Relaxed structures from a DFT study of an adlayer of CO on Al-terminated Ni2Al3(10-11)

They can include metastable forms and reference structures, such as a clean host or a free molecule. Learned potentials proposed many of the starting structures, and made any amorphous part.

A slab (Al60C7Ni30O7), relaxed in rev-vdW-DF2 with the first 50 atoms held:
104
Lattice="11.7163 0 0 -5.5533 10.3166 0 0 0 27.5" pbc="T T F"
Al 5.361 1.13 6
Al 1.908 3.193 6
Al -1.546 5.256 6
Al 6.716 7.32 6
Al 3.262 9.383 6
Al 2.685 0.572 6.108
Al 8.154 1.882 6.054
Al -0.769 2.635 6.108
Al 4.7 3.946 6.054
Al 7.493 4.698 6.108
Al 1.246 6.009 6.054
Al 4.039 6.762 6.108
Al -2.208 8.072 6.054
Al 0.585 8.825 6.108
Al 6.055 10.136 6.054
Ni 9.837 0.777 7.418
Ni 6.383 2.841 7.418
Ni 2.929 4.904 7.418
Ni -0.524 6.967 7.418
Ni -3.978 9.031 7.418
Ni 7.162 0.221 7.528
Ni 3.708 2.284 7.528
Ni 0.254 4.348 7.528
Ni -3.2 6.411 7.528
Ni 5.063 8.474 7.528
Al 2.598 0.427 8.839
Al -0.856 2.49 8.839
Al 7.407 4.553 8.839
Al 3.953 6.617 8.839
Al 0.499 8.68 8.839
Al 5.391 1.179 8.892
Al 8.184 1.932 8.946
Al 1.937 3.243 8.892
Al 4.73 3.995 8.946
Al -1.517 5.306 8.892
Al 1.276 6.059 8.946
Al 6.746 7.369 8.892
Al -2.178 8.122 8.946
Al 3.292 9.433 8.892
Al 6.085 10.185 8.946
Ni 7.074 0.074 10.257
Ni 3.62 2.138 10.257
Ni 0.166 4.201 10.257
Ni -3.287 6.264 10.257
Ni 4.975 8.328 10.257
Ni 0.945 1.582 10.366
Ni 9.207 3.645 10.366
Ni 5.753 5.708 10.366
Ni 2.299 7.771 10.366
Ni -1.155 9.835 10.366
Al 4.635 3.855 11.649
Al 2.623 0.468 11.71
Al 8.11 1.769 11.676
Al -0.807 2.539 11.707
Al 7.407 4.538 11.667
Al -1.488 5.355 11.75
Al 1.165 5.927 11.656
Al 3.965 6.655 11.715
Al -2.294 7.973 11.662
Al 0.509 8.711 11.707
Al 6.032 10.03 11.665
Al 5.411 1.233 11.809
Al 1.948 3.305 11.761
Al 6.764 7.384 11.785
Al 3.322 9.476 11.802
Ni -1.246 9.668 13.037
Ni 0.912 1.424 13.138
Ni 5.67 5.529 13.138
Ni 2.121 7.618 13.142
Ni -3.937 9.101 13.092
Ni 10.033 0.879 13.222
Ni 6.419 2.933 13.207
Ni 9.089 3.469 13.157
Ni 3.01 4.993 13.235
Ni -0.534 7.092 13.182
Al 8.22 1.738 14.536
Al -0.718 2.658 14.471
Al 1.907 3.206 14.484
Al 4.614 3.795 14.516
Al 7.484 4.691 14.455
Al -1.538 5.261 14.459
Al 1.146 5.912 14.467
Al 3.935 6.753 14.509
Al 3.285 9.385 14.475
Al 0.553 8.892 14.623
Al 2.477 0.481 14.714
Al 6.466 7.264 14.688
Al 6.018 9.951 14.684
Al 5.697 1.271 14.798
Al -2.051 7.957 14.808
C -3.869 8.618 15.026
C -1.234 10.227 14.968
C 7.306 0.034 15.149
C 4.847 8.446 15.141
C 0.091 4.511 15.289
O 0.496 3.222 15.824
O -0.913 9.023 15.822
O -4.213 9.834 15.855
O 7.165 1.258 16.043
O 5.024 7.203 15.993
C 7.583 4.645 16.447
C 4.648 4.021 16.516
O 7.723 4.683 17.588
O 4.561 4.023 17.661

A slab (Al60C7Ni30O7), relaxed in rev-vdW-DF2 with the first 50 atoms held:
104
Lattice="11.7163 0 0 -5.5533 10.3166 0 0 0 27.5" pbc="T T F"
Al 5.361 1.13 6
Al 1.908 3.193 6
Al -1.546 5.256 6
Al 6.716 7.32 6
Al 3.262 9.383 6
Al 2.685 0.572 6.108
Al 8.154 1.882 6.054
Al -0.769 2.635 6.108
Al 4.7 3.946 6.054
Al 7.493 4.698 6.108
Al 1.246 6.009 6.054
Al 4.039 6.762 6.108
Al -2.208 8.072 6.054
Al 0.585 8.825 6.108
Al 6.055 10.136 6.054
Ni 9.837 0.777 7.418
Ni 6.383 2.841 7.418
Ni 2.929 4.904 7.418
Ni -0.524 6.967 7.418
Ni -3.978 9.031 7.418
Ni 7.162 0.221 7.528
Ni 3.708 2.284 7.528
Ni 0.254 4.348 7.528
Ni -3.2 6.411 7.528
Ni 5.063 8.474 7.528
Al 2.598 0.427 8.839
Al -0.856 2.49 8.839
Al 7.407 4.553 8.839
Al 3.953 6.617 8.839
Al 0.499 8.68 8.839
Al 5.391 1.179 8.892
Al 8.184 1.932 8.946
Al 1.937 3.243 8.892
Al 4.73 3.995 8.946
Al -1.517 5.306 8.892
Al 1.276 6.059 8.946
Al 6.746 7.369 8.892
Al -2.178 8.122 8.946
Al 3.292 9.433 8.892
Al 6.085 10.185 8.946
Ni 7.074 0.074 10.257
Ni 3.62 2.138 10.257
Ni 0.166 4.201 10.257
Ni -3.287 6.264 10.257
Ni 4.975 8.328 10.257
Ni 0.945 1.582 10.366
Ni 9.207 3.645 10.366
Ni 5.753 5.708 10.366
Ni 2.299 7.771 10.366
Ni -1.155 9.835 10.366
Al 4.634 3.855 11.649
Al 2.623 0.469 11.71
Al 8.11 1.77 11.676
Al -0.808 2.539 11.707
Al 7.407 4.538 11.667
Al 1.165 5.927 11.655
Al 3.964 6.655 11.715
Al -2.294 7.974 11.662
Al 0.509 8.711 11.707
Al 6.031 10.03 11.665
Al 5.411 1.233 11.809
Al 1.948 3.305 11.761
Al -1.488 5.355 11.75
Al 6.764 7.384 11.784
Al 3.322 9.476 11.801
Ni -1.246 9.668 13.037
Ni 0.912 1.424 13.138
Ni 5.669 5.529 13.137
Ni 2.12 7.618 13.142
Ni -3.937 9.101 13.092
Ni 10.032 0.88 13.222
Ni 6.418 2.934 13.208
Ni 9.088 3.469 13.159
Ni 3.009 4.993 13.234
Ni -0.535 7.092 13.182
Al 8.22 1.738 14.537
Al -0.719 2.658 14.471
Al 1.907 3.206 14.483
Al 4.613 3.795 14.515
Al 7.483 4.691 14.456
Al -1.539 5.262 14.461
Al 1.145 5.912 14.467
Al 3.935 6.753 14.509
Al 3.284 9.385 14.475
Al 0.552 8.892 14.623
Al 2.477 0.481 14.714
Al 6.466 7.265 14.687
Al 6.017 9.951 14.684
Al 5.696 1.272 14.799
Al -2.051 7.957 14.809
C -3.869 8.618 15.026
C -1.234 10.227 14.968
C 7.306 0.035 15.15
C 4.846 8.446 15.141
C 0.09 4.511 15.29
O 0.496 3.222 15.824
O -0.913 9.023 15.822
O -4.213 9.835 15.855
O 7.165 1.258 16.043
O 5.023 7.204 15.993
C 7.553 4.66 16.449
C 4.621 4.026 16.513
O 7.675 4.712 17.592
O 4.516 4.036 17.657

A slab (Al60C7Ni30O7), relaxed in rev-vdW-DF2 with the first 50 atoms held:
104
Lattice="11.7163 0 0 -5.5533 10.3166 0 0 0 27.5" pbc="T T F"
Al 5.361 1.13 6
Al 1.908 3.193 6
Al -1.546 5.256 6
Al 6.716 7.32 6
Al 3.262 9.383 6
Al 2.685 0.572 6.108
Al 8.154 1.882 6.054
Al -0.769 2.635 6.108
Al 4.7 3.946 6.054
Al 7.493 4.698 6.108
Al 1.246 6.009 6.054
Al 4.039 6.762 6.108
Al -2.208 8.072 6.054
Al 0.585 8.825 6.108
Al 6.055 10.136 6.054
Ni 9.837 0.777 7.418
Ni 6.383 2.841 7.418
Ni 2.929 4.904 7.418
Ni -0.524 6.967 7.418
Ni -3.978 9.031 7.418
Ni 7.162 0.221 7.528
Ni 3.708 2.284 7.528
Ni 0.254 4.348 7.528
Ni -3.2 6.411 7.528
Ni 5.063 8.474 7.528
Al 2.598 0.427 8.839
Al -0.856 2.49 8.839
Al 7.407 4.553 8.839
Al 3.953 6.617 8.839
Al 0.499 8.68 8.839
Al 5.391 1.179 8.892
Al 8.184 1.932 8.946
Al 1.937 3.243 8.892
Al 4.73 3.995 8.946
Al -1.517 5.306 8.892
Al 1.276 6.059 8.946
Al 6.746 7.369 8.892
Al -2.178 8.122 8.946
Al 3.292 9.433 8.892
Al 6.085 10.185 8.946
Ni 7.074 0.074 10.257
Ni 3.62 2.138 10.257
Ni 0.166 4.201 10.257
Ni -3.287 6.264 10.257
Ni 4.975 8.328 10.257
Ni 0.945 1.582 10.366
Ni 9.207 3.645 10.366
Ni 5.753 5.708 10.366
Ni 2.299 7.771 10.366
Ni -1.155 9.835 10.366
Al 4.635 3.846 11.649
Al 6.028 10.044 11.639
Al 2.62 0.459 11.719
Al 8.092 1.787 11.664
Al -0.821 2.528 11.692
Al 7.401 4.545 11.682
Al 1.166 5.937 11.656
Al 3.955 6.63 11.689
Al 6.778 7.401 11.734
Al -2.284 7.981 11.665
Al 0.526 8.723 11.732
Al 5.402 1.227 11.82
Al 1.948 3.31 11.753
Al -1.485 5.359 11.761
Al 3.325 9.489 11.762
Ni 0.905 1.439 13.111
Ni -3.989 9.093 13.117
Ni -1.259 9.668 13.05
Ni 10.019 0.881 13.232
Ni 6.403 2.924 13.231
Ni 9.09 3.465 13.157
Ni 2.999 4.983 13.209
Ni 5.639 5.514 13.185
Ni -0.522 7.111 13.204
Ni 2.2 7.615 13.151
Al -0.719 2.697 14.439
Al 3.353 9.373 14.448
Al 8.182 1.7 14.498
Al 1.887 3.219 14.474
Al 4.573 3.772 14.53
Al 7.51 4.663 14.486
Al -1.553 5.294 14.477
Al 1.152 5.911 14.459
Al 3.959 6.739 14.524
Al 6.571 7.222 14.492
Al 5.98 10.011 14.587
Al 2.42 0.498 14.726
Al 0.499 8.83 14.686
Al 5.671 1.226 14.791
Al -2.169 7.993 14.762
C -1.295 10.224 15.008
C -4.022 8.679 15.094
C 1.768 10.242 15.177
C 0.089 4.51 15.277
O 0.473 3.22 15.827
O -1.015 9.001 15.838
O -4.362 9.902 15.882
O 7.168 1.19 16.001
C 4.589 3.881 16.528
C 7.544 4.66 16.477
C 3.814 6.805 16.512
O 7.646 4.75 17.62
O 4.511 3.781 17.674
O 3.815 6.949 17.655

A slab (Al60C7Ni30O7), relaxed in rev-vdW-DF2 with the first 50 atoms held:
104
Lattice="11.7163 0 0 -5.5533 10.3166 0 0 0 27.5" pbc="T T F"
Al 5.361 1.13 6
Al 1.908 3.193 6
Al -1.546 5.256 6
Al 6.716 7.32 6
Al 3.262 9.383 6
Al 2.685 0.572 6.108
Al 8.154 1.882 6.054
Al -0.769 2.635 6.108
Al 4.7 3.946 6.054
Al 7.493 4.698 6.108
Al 1.246 6.009 6.054
Al 4.039 6.762 6.108
Al -2.208 8.072 6.054
Al 0.585 8.825 6.108
Al 6.055 10.136 6.054
Ni 9.837 0.777 7.418
Ni 6.383 2.841 7.418
Ni 2.929 4.904 7.418
Ni -0.524 6.967 7.418
Ni -3.978 9.031 7.418
Ni 7.162 0.221 7.528
Ni 3.708 2.284 7.528
Ni 0.254 4.348 7.528
Ni -3.2 6.411 7.528
Ni 5.063 8.474 7.528
Al 2.598 0.427 8.839
Al -0.856 2.49 8.839
Al 7.407 4.553 8.839
Al 3.953 6.617 8.839
Al 0.499 8.68 8.839
Al 5.391 1.179 8.892
Al 8.184 1.932 8.946
Al 1.937 3.243 8.892
Al 4.73 3.995 8.946
Al -1.517 5.306 8.892
Al 1.276 6.059 8.946
Al 6.746 7.369 8.892
Al -2.178 8.122 8.946
Al 3.292 9.433 8.892
Al 6.085 10.185 8.946
Ni 7.074 0.074 10.257
Ni 3.62 2.138 10.257
Ni 0.166 4.201 10.257
Ni -3.287 6.264 10.257
Ni 4.975 8.328 10.257
Ni 0.945 1.582 10.366
Ni 9.207 3.645 10.366
Ni 5.753 5.708 10.366
Ni 2.299 7.771 10.366
Ni -1.155 9.835 10.366
Al 4.626 3.864 11.647
Al 1.163 5.924 11.639
Al 2.628 0.466 11.718
Al 8.106 1.77 11.683
Al -0.819 2.519 11.691
Al 7.404 4.546 11.668
Al -1.488 5.35 11.75
Al 3.961 6.649 11.714
Al -2.289 7.982 11.655
Al 0.512 8.715 11.705
Al 6.026 10.024 11.667
Al 5.416 1.25 11.76
Al 1.933 3.3 11.77
Al 6.764 7.377 11.808
Al 3.314 9.474 11.81
Ni 0.893 1.411 13.14
Ni 9.098 3.48 13.139
Ni 2.098 7.616 13.123
Ni -3.924 9.101 13.096
Ni -1.21 9.67 13.053
Ni 9.981 0.873 13.214
Ni 6.417 2.951 13.197
Ni 3.001 4.977 13.233
Ni 5.654 5.53 13.164
Ni -0.543 7.082 13.177
Al -0.708 2.669 14.443
Al 1.137 5.874 14.436
Al 1.932 3.174 14.496
Al 4.609 3.786 14.528
Al 7.482 4.692 14.465
Al -1.556 5.258 14.474
Al 3.874 6.761 14.501
Al 3.161 9.421 14.52
Al 5.569 1.223 14.58
Al 8.238 1.833 14.592
Al 5.985 9.927 14.649
Al 2.442 0.483 14.743
Al 6.379 7.25 14.742
Al 0.501 8.714 14.705
Al -2.144 7.917 14.751
C -3.954 8.581 15.038
C -1.291 10.126 14.962
C 4.749 8.478 15.128
C 0.065 4.526 15.317
C 7.197 0.434 15.355
O 0.49 3.228 15.805
O -0.999 8.963 15.826
O 1.782 9.412 15.862
O -4.258 9.822 15.85
O 4.915 7.24 16.001
C 4.616 3.966 16.528
C 7.588 4.57 16.453
O 7.716 4.6 17.597
O 4.516 3.962 17.672

A slab (Al60C10Ni30O10), relaxed in rev-vdW-DF2 with the first 50 atoms held:
110
Lattice="11.7163 0 0 -5.5533 10.3166 0 0 0 27.5" pbc="T T F"
Al 5.361 1.13 6
Al 1.908 3.193 6
Al -1.546 5.256 6
Al 6.716 7.32 6
Al 3.262 9.383 6
Al 2.685 0.572 6.108
Al 8.154 1.882 6.054
Al -0.769 2.635 6.108
Al 4.7 3.946 6.054
Al 7.493 4.698 6.108
Al 1.246 6.009 6.054
Al 4.039 6.762 6.108
Al -2.208 8.072 6.054
Al 0.585 8.825 6.108
Al 6.055 10.136 6.054
Ni 9.837 0.777 7.418
Ni 6.383 2.841 7.418
Ni 2.929 4.904 7.418
Ni -0.524 6.967 7.418
Ni -3.978 9.031 7.418
Ni 7.162 0.221 7.528
Ni 3.708 2.284 7.528
Ni 0.254 4.348 7.528
Ni -3.2 6.411 7.528
Ni 5.063 8.474 7.528
Al 2.598 0.427 8.839
Al -0.856 2.49 8.839
Al 7.407 4.553 8.839
Al 3.953 6.617 8.839
Al 0.499 8.68 8.839
Al 5.391 1.179 8.892
Al 8.184 1.932 8.946
Al 1.937 3.243 8.892
Al 4.73 3.995 8.946
Al -1.517 5.306 8.892
Al 1.276 6.059 8.946
Al 6.746 7.369 8.892
Al -2.178 8.122 8.946
Al 3.292 9.433 8.892
Al 6.085 10.185 8.946
Ni 7.074 0.074 10.257
Ni 3.62 2.138 10.257
Ni 0.166 4.201 10.257
Ni -3.287 6.264 10.257
Ni 4.975 8.328 10.257
Ni 0.945 1.582 10.366
Ni 9.207 3.645 10.366
Ni 5.753 5.708 10.366
Ni 2.299 7.771 10.366
Ni -1.155 9.835 10.366
Al 2.605 0.434 11.674
Al 8.094 1.776 11.684
Al -0.833 2.525 11.707
Al 4.636 3.853 11.653
Al 7.413 4.559 11.67
Al 1.179 5.905 11.681
Al 3.978 6.646 11.701
Al -2.273 7.977 11.656
Al 0.505 8.701 11.69
Al 5.973 10.038 11.688
Al 5.426 1.223 11.758
Al 1.958 3.295 11.761
Al -1.488 5.355 11.757
Al 6.766 7.419 11.761
Al 3.291 9.47 11.844
Ni 0.877 1.414 13.114
Ni 9.069 3.479 13.133
Ni 5.678 5.526 13.112
Ni 2.176 7.59 13.093
Ni -1.291 9.659 13.144
Ni 6.414 2.944 13.207
Ni -0.501 7.083 13.243
Ni -3.911 9.118 13.227
Ni 9.903 0.899 13.253
Ni 3.011 5.006 13.26
Al -1.527 5.237 14.445
Al 0.59 8.856 14.427
Al 2.687 0.584 14.452
Al 5.364 1.131 14.455
Al -0.751 2.642 14.472
Al 1.825 3.25 14.468
Al 4.595 3.765 14.502
Al 7.479 4.709 14.452
Al 4.07 6.763 14.469
Al 6.611 7.382 14.464
Al -2.346 7.899 14.524
Al 8.116 1.807 14.616
Al 1.203 5.959 14.591
Al 3.235 9.354 14.579
Al 5.991 10.061 14.577
C 4.916 8.487 15.148
C 0.097 4.417 15.188
C 6.942 0.355 15.283
O 1.746 9.368 15.83
O 0.474 3.173 15.875
O 5.301 7.268 15.905
C 2.87 0.747 16.428
C 7.532 4.965 16.425
C 4.596 3.824 16.509
C -2.294 7.971 16.527
C 11.571 0.251 16.575
C 8.589 2.19 16.58
C 1.436 6.407 16.59
O 3.011 0.936 17.559
O 7.592 5.206 17.552
O 11.441 0.303 17.712
O 8.741 2.152 17.72
O 4.511 3.73 17.651
O 1.432 6.436 17.735
O -2.339 7.857 17.672

A slab (Al60C10Ni30O10), relaxed in rev-vdW-DF2 with the first 50 atoms held:
110
Lattice="11.7163 0 0 -5.5533 10.3166 0 0 0 27.5" pbc="T T F"
Al 5.361 1.13 6
Al 1.908 3.193 6
Al -1.546 5.256 6
Al 6.716 7.32 6
Al 3.262 9.383 6
Al 2.685 0.572 6.108
Al 8.154 1.882 6.054
Al -0.769 2.635 6.108
Al 4.7 3.946 6.054
Al 7.493 4.698 6.108
Al 1.246 6.009 6.054
Al 4.039 6.762 6.108
Al -2.208 8.072 6.054
Al 0.585 8.825 6.108
Al 6.055 10.136 6.054
Ni 9.837 0.777 7.418
Ni 6.383 2.841 7.418
Ni 2.929 4.904 7.418
Ni -0.524 6.967 7.418
Ni -3.978 9.031 7.418
Ni 7.162 0.221 7.528
Ni 3.708 2.284 7.528
Ni 0.254 4.348 7.528
Ni -3.2 6.411 7.528
Ni 5.063 8.474 7.528
Al 2.598 0.427 8.839
Al -0.856 2.49 8.839
Al 7.407 4.553 8.839
Al 3.953 6.617 8.839
Al 0.499 8.68 8.839
Al 5.391 1.179 8.892
Al 8.184 1.932 8.946
Al 1.937 3.243 8.892
Al 4.73 3.995 8.946
Al -1.517 5.306 8.892
Al 1.276 6.059 8.946
Al 6.746 7.369 8.892
Al -2.178 8.122 8.946
Al 3.292 9.433 8.892
Al 6.085 10.185 8.946
Ni 7.074 0.074 10.257
Ni 3.62 2.138 10.257
Ni 0.166 4.201 10.257
Ni -3.287 6.264 10.257
Ni 4.975 8.328 10.257
Ni 0.945 1.582 10.366
Ni 9.207 3.645 10.366
Ni 5.753 5.708 10.366
Ni 2.299 7.771 10.366
Ni -1.155 9.835 10.366
Al 4.636 3.864 11.633
Al 1.162 5.912 11.644
Al 2.617 0.467 11.717
Al 8.112 1.776 11.657
Al -0.823 2.522 11.701
Al 7.412 4.552 11.671
Al 3.96 6.646 11.694
Al -2.288 7.974 11.666
Al 0.505 8.712 11.709
Al 6.025 10.022 11.655
Al 5.424 1.247 11.752
Al 1.954 3.295 11.755
Al -1.494 5.348 11.779
Al 6.763 7.381 11.817
Al 3.307 9.467 11.805
Ni -1.227 9.691 13.038
Ni 5.671 5.529 13.147
Ni 2.092 7.602 13.093
Ni -3.918 9.104 13.101
Ni 9.962 0.853 13.165
Ni 0.881 1.385 13.161
Ni 6.413 2.945 13.177
Ni 9.111 3.502 13.171
Ni 2.999 4.986 13.198
Ni -0.536 7.057 13.231
Al 8.177 1.763 14.482
Al -0.762 2.556 14.502
Al 1.963 3.183 14.514
Al 4.62 3.826 14.503
Al 7.469 4.659 14.505
Al 1.157 5.89 14.486
Al 3.886 6.756 14.451
Al 3.154 9.393 14.519
Al 5.527 1.245 14.591
Al -1.455 5.205 14.559
Al 5.969 9.873 14.599
Al -2.135 7.985 14.729
Al 0.512 8.809 14.669
Al 2.355 0.496 14.804
Al 6.393 7.192 14.79
C -1.367 10.178 14.947
C -3.974 8.559 15.049
C 4.739 8.448 15.126
C 0.26 4.187 15.171
C 7.145 0.359 15.278
O -0.998 9.033 15.803
O 1.803 9.378 15.9
O -4.315 9.78 15.874
O 4.898 7.214 15.995
O 1.113 3.652 16.157
C 7.376 4.199 16.447
C -1.92 5.818 16.41
C 4.473 4.038 16.493
C 1.46 6.334 16.512
C -0.899 2.118 16.565
O -2.003 6.08 17.536
O 4.263 4.062 17.622
O 7.446 4.05 17.59
O 1.562 6.61 17.612
O 10.568 1.925 17.66

A slab (Al60C10Ni30O10), relaxed in rev-vdW-DF2 with the first 50 atoms held:
110
Lattice="11.7163 0 0 -5.5533 10.3166 0 0 0 27.5" pbc="T T F"
Al 5.361 1.13 6
Al 1.908 3.193 6
Al -1.546 5.256 6
Al 6.716 7.32 6
Al 3.262 9.383 6
Al 2.685 0.572 6.108
Al 8.154 1.882 6.054
Al -0.769 2.635 6.108
Al 4.7 3.946 6.054
Al 7.493 4.698 6.108
Al 1.246 6.009 6.054
Al 4.039 6.762 6.108
Al -2.208 8.072 6.054
Al 0.585 8.825 6.108
Al 6.055 10.136 6.054
Ni 9.837 0.777 7.418
Ni 6.383 2.841 7.418
Ni 2.929 4.904 7.418
Ni -0.524 6.967 7.418
Ni -3.978 9.031 7.418
Ni 7.162 0.221 7.528
Ni 3.708 2.284 7.528
Ni 0.254 4.348 7.528
Ni -3.2 6.411 7.528
Ni 5.063 8.474 7.528
Al 2.598 0.427 8.839
Al -0.856 2.49 8.839
Al 7.407 4.553 8.839
Al 3.953 6.617 8.839
Al 0.499 8.68 8.839
Al 5.391 1.179 8.892
Al 8.184 1.932 8.946
Al 1.937 3.243 8.892
Al 4.73 3.995 8.946
Al -1.517 5.306 8.892
Al 1.276 6.059 8.946
Al 6.746 7.369 8.892
Al -2.178 8.122 8.946
Al 3.292 9.433 8.892
Al 6.085 10.185 8.946
Ni 7.074 0.074 10.257
Ni 3.62 2.138 10.257
Ni 0.166 4.201 10.257
Ni -3.287 6.264 10.257
Ni 4.975 8.328 10.257
Ni 0.945 1.582 10.366
Ni 9.207 3.645 10.366
Ni 5.753 5.708 10.366
Ni 2.299 7.771 10.366
Ni -1.155 9.835 10.366
Al 8.1 1.79 11.649
Al 2.616 0.443 11.703
Al 5.421 1.236 11.726
Al -0.832 2.526 11.721
Al 4.643 3.863 11.652
Al 7.41 4.575 11.686
Al 1.195 5.923 11.693
Al 3.966 6.644 11.7
Al 6.78 7.422 11.728
Al -2.251 7.977 11.664
Al 0.515 8.708 11.706
Al 3.325 9.485 11.738
Al 6.002 10.041 11.656
Al 1.965 3.301 11.757
Al -1.477 5.352 11.765
Ni 9.084 3.474 13.142
Ni 0.846 1.358 13.179
Ni 6.421 2.94 13.219
Ni 3.004 5.011 13.243
Ni 5.656 5.537 13.177
Ni 2.205 7.62 13.203
Ni -3.904 9.095 13.239
Ni -1.265 9.669 13.194
Ni 9.896 0.873 13.264
Ni -0.46 7.085 13.268
Al 5.326 1.169 14.383
Al 1.873 3.205 14.436
Al 6.756 7.302 14.384
Al 3.274 9.396 14.412
Al 2.676 0.575 14.506
Al 8.004 1.682 14.492
Al -0.788 2.627 14.501
Al 4.583 3.782 14.523
Al 7.517 4.699 14.474
Al -1.44 5.185 14.471
Al 4.08 6.786 14.503
Al -2.302 7.842 14.53
Al 0.597 8.889 14.508
Al 5.946 9.908 14.515
Al 1.215 5.933 14.629
C 0.374 4.222 15.192
O -0.887 3.942 15.899
C 2.811 0.677 16.489
C 7.95 1.676 16.491
C 4.621 3.679 16.517
C 7.52 4.833 16.463
C 4.385 6.861 16.467
C -2.395 7.819 16.526
C 0.524 9.194 16.471
C 5.962 9.861 16.514
C 1.419 6.281 16.645
O 2.95 0.815 17.627
O 7.853 1.573 17.635
O 7.592 5.01 17.601
O 4.587 6.979 17.6
O 0.529 9.432 17.603
O 4.555 3.516 17.657
O -2.503 7.688 17.666
O 5.919 9.716 17.656
O 1.381 6.21 17.79

A slab (Al60C10Ni30O10), relaxed in rev-vdW-DF2 with the first 50 atoms held:
110
Lattice="11.7163 0 0 -5.5533 10.3166 0 0 0 27.5" pbc="T T F"
Al 5.361 1.13 6
Al 1.908 3.193 6
Al -1.546 5.256 6
Al 6.716 7.32 6
Al 3.262 9.383 6
Al 2.685 0.572 6.108
Al 8.154 1.882 6.054
Al -0.769 2.635 6.108
Al 4.7 3.946 6.054
Al 7.493 4.698 6.108
Al 1.246 6.009 6.054
Al 4.039 6.762 6.108
Al -2.208 8.072 6.054
Al 0.585 8.825 6.108
Al 6.055 10.136 6.054
Ni 9.837 0.777 7.418
Ni 6.383 2.841 7.418
Ni 2.929 4.904 7.418
Ni -0.524 6.967 7.418
Ni -3.978 9.031 7.418
Ni 7.162 0.221 7.528
Ni 3.708 2.284 7.528
Ni 0.254 4.348 7.528
Ni -3.2 6.411 7.528
Ni 5.063 8.474 7.528
Al 2.598 0.427 8.839
Al -0.856 2.49 8.839
Al 7.407 4.553 8.839
Al 3.953 6.617 8.839
Al 0.499 8.68 8.839
Al 5.391 1.179 8.892
Al 8.184 1.932 8.946
Al 1.937 3.243 8.892
Al 4.73 3.995 8.946
Al -1.517 5.306 8.892
Al 1.276 6.059 8.946
Al 6.746 7.369 8.892
Al -2.178 8.122 8.946
Al 3.292 9.433 8.892
Al 6.085 10.185 8.946
Ni 7.074 0.074 10.257
Ni 3.62 2.138 10.257
Ni 0.166 4.201 10.257
Ni -3.287 6.264 10.257
Ni 4.975 8.328 10.257
Ni 0.945 1.582 10.366
Ni 9.207 3.645 10.366
Ni 5.753 5.708 10.366
Ni 2.299 7.771 10.366
Ni -1.155 9.835 10.366
Al 2.605 0.433 11.674
Al 8.094 1.776 11.683
Al -0.834 2.524 11.707
Al 4.635 3.853 11.653
Al 7.413 4.559 11.67
Al 1.179 5.905 11.681
Al 3.978 6.646 11.702
Al -2.272 7.977 11.656
Al 0.505 8.7 11.689
Al 5.973 10.038 11.688
Al 5.426 1.223 11.757
Al 1.958 3.294 11.761
Al -1.488 5.355 11.757
Al 6.766 7.419 11.761
Al 3.29 9.47 11.844
Ni 0.877 1.413 13.115
Ni 9.069 3.478 13.133
Ni 5.677 5.526 13.112
Ni 2.176 7.59 13.094
Ni -1.29 9.659 13.144
Ni 6.413 2.944 13.206
Ni -0.501 7.082 13.242
Ni -3.911 9.117 13.227
Ni 9.902 0.898 13.255
Ni 3.011 5.006 13.262
Al -1.528 5.236 14.443
Al 0.589 8.856 14.426
Al 2.686 0.583 14.452
Al 5.361 1.132 14.454
Al -0.752 2.641 14.473
Al 1.823 3.25 14.469
Al 4.595 3.764 14.502
Al 7.479 4.707 14.452
Al 4.071 6.761 14.47
Al 6.612 7.38 14.463
Al -2.345 7.898 14.524
Al 8.115 1.808 14.615
Al 1.202 5.959 14.591
Al 3.239 9.351 14.578
Al 5.992 10.059 14.577
C 4.918 8.485 15.15
C 0.095 4.416 15.187
C 6.937 0.362 15.29
O 1.747 9.374 15.824
O 0.472 3.172 15.876
O 5.303 7.265 15.906
C 2.881 0.731 16.429
C 7.522 4.948 16.428
C 4.591 3.808 16.508
C -2.292 7.95 16.526
C 11.58 0.244 16.577
C 8.594 2.179 16.581
C 1.391 6.423 16.591
O 3.03 0.91 17.56
O 7.577 5.183 17.556
O 11.454 0.29 17.715
O 8.747 2.13 17.72
O 4.505 3.706 17.651
O 1.354 6.466 17.735
O -2.334 7.825 17.67
